First-principles data

U5CS3 in P63/mcm / r2SCAN (remark: the crystal is unstable) / reaction exothermicity with solid iron: 0.21 eV atom⁻¹
U5C2S2 in R-3m / r2SCAN (remark: the crystal is unstable) / reaction exothermicity with solid iron: 0.07 eV atom⁻¹